WReS4 [P-1], sheet, 2 layers
functional: HSE06+D3(BJ)
calculated direct band gap: 0.772 eV

MoSSe [Pnnm], nanosheet, 3 layers
functional: r2SCAN+D3(BJ)
calculated direct band gap: 1.611 eV

AlGaN2 [Cm]
functional: PBEsol+D3
calculated direct band gap: 2.977 eV

Ga2TeS [P63mc]
functional: evGW0@r2SCAN
calculated direct band gap: 1.739 eV